The (Mn_Ga–Be_i) defect complex in wurtzite gallium nitride (charge +2, spin 2, about Cs symmetry, nucleus: Ga with 4 N at 1.94 to 1.98 Å, 3.15 Å from the atom with the most spin, mean of 2 alike) was studied in DD-PBE0 on HSE06 geometries, where its quadrupole coupling eQVzz/h of ⁶⁹Ga equals 8.68 MHz and its net spin on the atom (in its Voronoi cell) equals 0.003 electrons. Within DD-PBE0 on HSE06 geometries, the (Be_Ga–V_O) defect complex in monoclinic gallium oxide (charge 0, spin 1/2, on the Ga site with 4 O at a mean 1.84 Å and the O site with 3 Ga at a mean 1.91 Å, about Cs symmetry, nucleus: Ga with 5 O at 1.93 to 2.07 Å, with the most spin, mean of 2 alike) (remark: this charge is never the stable one) is found to have a quadrupole coupling eQVzz/h of ⁶⁹Ga of 23.8 MHz and a net spin on the atom (in its Voronoi cell) of 0.242 electrons.